DFT results

compound & symmetry & system & method & result \\
\hline
barium ruthenium phosphide BaRu2P2 & I4/mmm & - & MACE-MPA-0 (machine-learned potential) & V/N 20.3 Å3/atom \\
Y2C & R-3m & at 1.5 GPa & PW91 & average DOS within approximately ±0.2 eV of the Fermi level 0.924 states/eV per atom; average band velocity magnitude at EF 2.229 10⁵ m/s \\